rhombohedral Al3AsS6 (No. 146) by DFT-LDA -> absorption length at 30.4 nm (TDDFT) 269.5 nm, absorption length at 58.4 nm (TDDFT) 25.1 nm, TDDFT reflectance at 30.4 nm 0.18 %, TDDFT reflectance at 58.4 nm 6.5 %, α⁻¹(30.4 nm)/α⁻¹(58.4 nm) 10.7
cubic Cs2BeMnCl6 (No. 225) by DFT-LDA -> absorption length at 30.4 nm (TDDFT) 115.0 nm, absorption length at 58.4 nm (TDDFT) 8.2 nm, TDDFT reflectance at 30.4 nm 0.50 %, TDDFT reflectance at 58.4 nm 17.2 %, α⁻¹(30.4 nm)/α⁻¹(58.4 nm) 14.0
monoclinic W3Pt (No. 11) by r²SCAN -> absorption length at 30.4 nm (TDDFT) 12.9 nm, absorption length at 58.4 nm (TDDFT) 4.7 nm, TDDFT reflectance at 30.4 nm 0.90 %, TDDFT reflectance at 58.4 nm 39.4 %
LiBC (P63/mmc) by DFT-LDA -> absorption length at 30.4 nm (TDDFT) 41.9 nm, absorption length at 58.4 nm (TDDFT) 9.5 nm, TDDFT reflectance at 30.4 nm 0.63 %, TDDFT reflectance at 58.4 nm 18.2 %
tetragonal TaV4C5 (No. 87) by DFT-LDA -> absorption length at 30.4 nm (TDDFT) 11.1 nm, absorption length at 58.4 nm (TDDFT) 5.5 nm, TDDFT reflectance at 30.4 nm 1.23 %, TDDFT reflectance at 58.4 nm 31.0 %
tetragonal W2TcAlSi5 (No. 129) by DFT-LDA -> absorption length at 30.4 nm (TDDFT) 29.0 nm, absorption length at 58.4 nm (TDDFT) 14.3 nm, TDDFT reflectance at 30.4 nm 0.20 %, TDDFT reflectance at 58.4 nm 41.2 %
tetragonal CsAlH4 (No. 141) by DFT-LDA -> absorption length at 30.4 nm (TDDFT) 157.8 nm, absorption length at 58.4 nm (TDDFT) 20.7 nm, TDDFT reflectance at 30.4 nm 0.17 %, TDDFT reflectance at 58.4 nm 3.7 %, α⁻¹(30.4 nm)/α⁻¹(58.4 nm) 7.6
tetragonal AlS4 (No. 141) by DFT-LDA -> absorption length at 30.4 nm (TDDFT) 377.2 nm, absorption length at 58.4 nm (TDDFT) 18.4 nm, TDDFT reflectance at 30.4 nm 0.21 %, TDDFT reflectance at 58.4 nm 8.8 %, α⁻¹(30.4 nm)/α⁻¹(58.4 nm) 20.5
tetragonal HfIr2B2C (No. 139) by DFT-LDA -> absorption length at 30.4 nm (TDDFT) 7.9 nm, absorption length at 58.4 nm (TDDFT) 6.1 nm, TDDFT reflectance at 30.4 nm 4.42 %, TDDFT reflectance at 58.4 nm 26.9 %
monoclinic RbBS8 (No. 5) by DFT-LDA -> absorption length at 30.4 nm (TDDFT) 152.2 nm, absorption length at 58.4 nm (TDDFT) 13.5 nm, TDDFT reflectance at 30.4 nm 0.32 %, TDDFT reflectance at 58.4 nm 9.1 %, α⁻¹(30.4 nm)/α⁻¹(58.4 nm) 11.3
MnCl2 (P42/mnm) by DFT-LDA -> absorption length at 30.4 nm (TDDFT) 97.7 nm, absorption length at 58.4 nm (TDDFT) 10.4 nm, TDDFT reflectance at 30.4 nm 0.31 %, TDDFT reflectance at 58.4 nm 10.5 %, α⁻¹(30.4 nm)/α⁻¹(58.4 nm) 9.4
cubic Ti2Rh6B (No. 225) by r²SCAN -> absorption length at 30.4 nm (TDDFT) 8.7 nm, absorption length at 58.4 nm (TDDFT) 5.2 nm, TDDFT reflectance at 30.4 nm 2.14 %, TDDFT reflectance at 58.4 nm 23.0 %
hexagonal BaRh6P4 (No. 187) by DFT-LDA -> absorption length at 30.4 nm (TDDFT) 16.7 nm, absorption length at 58.4 nm (TDDFT) 6.2 nm, TDDFT reflectance at 30.4 nm 1.32 %, TDDFT reflectance at 58.4 nm 23.6 %
tetragonal Cs2CrCl6 (No. 139) by DFT-LDA -> absorption length at 30.4 nm (TDDFT) 146.2 nm, absorption length at 58.4 nm (TDDFT) 9.4 nm, TDDFT reflectance at 30.4 nm 0.38 %, TDDFT reflectance at 58.4 nm 13.0 %, α⁻¹(30.4 nm)/α⁻¹(58.4 nm) 15.6
HfMnB4 (Cmmm) by DFT-LDA -> absorption length at 30.4 nm (TDDFT) 12.9 nm, absorption length at 58.4 nm (TDDFT) 7.2 nm, TDDFT reflectance at 30.4 nm 1.59 %, TDDFT reflectance at 58.4 nm 33.9 %
hexagonal NaEuPt6B2 (No. 191) by DFT-LDA -> absorption length at 30.4 nm (TDDFT) 11.4 nm, absorption length at 58.4 nm (TDDFT) 6.5 nm, TDDFT reflectance at 30.4 nm 2.07 %, TDDFT reflectance at 58.4 nm 12.6 %
rhombohedral BaSiH6 (No. 166) by DFT-LDA -> absorption length at 30.4 nm (TDDFT) 93.4 nm, absorption length at 58.4 nm (TDDFT) 11.0 nm, TDDFT reflectance at 30.4 nm 0.42 %, TDDFT reflectance at 58.4 nm 9.0 %, α⁻¹(30.4 nm)/α⁻¹(58.4 nm) 8.5
cubic Cs2BaMgCl6 (No. 225) by DFT-LDA -> absorption length at 30.4 nm (TDDFT) 147.8 nm, absorption length at 58.4 nm (TDDFT) 13.9 nm, TDDFT reflectance at 30.4 nm 0.35 %, TDDFT reflectance at 58.4 nm 5.7 %, α⁻¹(30.4 nm)/α⁻¹(58.4 nm) 10.6
trigonal Li2PoCl6 (No. 162) by DFT-LDA -> absorption length at 30.4 nm (TDDFT) 178.2 nm, absorption length at 58.4 nm (TDDFT) 13.1 nm, TDDFT reflectance at 30.4 nm 0.22 %, TDDFT reflectance at 58.4 nm 8.4 %, α⁻¹(30.4 nm)/α⁻¹(58.4 nm) 13.6
trigonal Li2SiCl6 (No. 162) by DFT-LDA -> absorption length at 30.4 nm (TDDFT) 339.6 nm, absorption length at 58.4 nm (TDDFT) 10.2 nm, TDDFT reflectance at 30.4 nm 0.40 %, TDDFT reflectance at 58.4 nm 11.9 %, α⁻¹(30.4 nm)/α⁻¹(58.4 nm) 33.3
monoclinic TaWRh2Si2 (No. 11) by DFT-LDA -> absorption length at 30.4 nm (TDDFT) 10.5 nm, absorption length at 58.4 nm (TDDFT) 7.4 nm, TDDFT reflectance at 30.4 nm 1.38 %, TDDFT reflectance at 58.4 nm 30.2 %
WRu4B7 (P-6m2) by DFT-LDA -> absorption length at 30.4 nm (TDDFT) 23.7 nm, absorption length at 58.4 nm (TDDFT) 5.2 nm, TDDFT reflectance at 30.4 nm 0.95 %, TDDFT reflectance at 58.4 nm 37.7 %
tetragonal KLiS (No. 129) by DFT-LDA -> absorption length at 30.4 nm (TDDFT) 71.4 nm, absorption length at 58.4 nm (TDDFT) 16.6 nm, TDDFT reflectance at 30.4 nm 0.42 %, TDDFT reflectance at 58.4 nm 2.7 %, α⁻¹(30.4 nm)/α⁻¹(58.4 nm) 4.3
hexagonal LaBr3 by DFT-LDA -> absorption length at 30.4 nm (TDDFT) 63.0 nm, absorption length at 58.4 nm (TDDFT) 12.1 nm, TDDFT reflectance at 30.4 nm 0.60 %, TDDFT reflectance at 58.4 nm 4.2 %, α⁻¹(30.4 nm)/α⁻¹(58.4 nm) 5.2
orthorhombic Re4Tc (No. 63) by DFT-LDA -> absorption length at 30.4 nm (TDDFT) 25.2 nm, absorption length at 58.4 nm (TDDFT) 4.1 nm, TDDFT reflectance at 30.4 nm 0.23 %, TDDFT reflectance at 58.4 nm 46.9 %
B1 MgS by DFT-LDA -> absorption length at 30.4 nm (TDDFT) 762.9 nm, absorption length at 58.4 nm (TDDFT) 25.4 nm, TDDFT reflectance at 30.4 nm 0.12 %, TDDFT reflectance at 58.4 nm 7.1 %, α⁻¹(30.4 nm)/α⁻¹(58.4 nm) 30.0
hexagonal TcRu2RhB6 (No. 187) by DFT-LDA -> absorption length at 30.4 nm (TDDFT) 20.6 nm, absorption length at 58.4 nm (TDDFT) 5.3 nm, TDDFT reflectance at 30.4 nm 1.07 %, TDDFT reflectance at 58.4 nm 35.9 %
monoclinic Li2US3 (No. 12) by DFT-LDA -> absorption length at 30.4 nm (TDDFT) 44.2 nm, absorption length at 58.4 nm (TDDFT) 19.7 nm, TDDFT reflectance at 30.4 nm 0.35 %, TDDFT reflectance at 58.4 nm 4.4 %, α⁻¹(30.4 nm)/α⁻¹(58.4 nm) 2.2
cubic Ra2MgCl6 (No. 225) by DFT-LDA -> absorption length at 30.4 nm (TDDFT) 147.9 nm, absorption length at 58.4 nm (TDDFT) 7.3 nm, TDDFT reflectance at 30.4 nm 0.37 %, TDDFT reflectance at 58.4 nm 20.2 %, α⁻¹(30.4 nm)/α⁻¹(58.4 nm) 20.3
monoclinic AlHS2 (No. 9) by DFT-LDA -> absorption length at 30.4 nm (TDDFT) 375.5 nm, absorption length at 58.4 nm (TDDFT) 22.8 nm, TDDFT reflectance at 30.4 nm 0.18 %, TDDFT reflectance at 58.4 nm 6.8 %, α⁻¹(30.4 nm)/α⁻¹(58.4 nm) 16.4
L12 VRh3 by DFT-LDA -> absorption length at 30.4 nm (TDDFT) 12.4 nm, absorption length at 58.4 nm (TDDFT) 4.3 nm, TDDFT reflectance at 30.4 nm 1.21 %, TDDFT reflectance at 58.4 nm 27.9 %
Os2BeB (P-6m2) by DFT-LDA -> absorption length at 30.4 nm (TDDFT) 22.9 nm, absorption length at 58.4 nm (TDDFT) 5.0 nm, TDDFT reflectance at 30.4 nm 1.41 %, TDDFT reflectance at 58.4 nm 37.1 %